Calculations on a (101̄)-oriented surface of monoclinic LaLu₃S₆ in P2₁/m, No. 11 with r2SCAN yield an E_surf of 0.80 J/m^2.
With r2SCAN+U, we obtain for a (101̄2)-oriented surface of hexagonal Mg₂Sn₃O₈ in P6₃mc, No. 186 (remark: may be polar) an E_surf of 1.35 J/m^2.
With r2SCAN, we obtain for a (118)-oriented surface of tetragonal ScPt₂ in I4₁/amd, No. 141 an E_surf of 1.87 J/m^2.
Calculations on the (021) surface of BaY2F8 in C2/m with r2SCAN yield an E_surf of 0.67 J/m^2.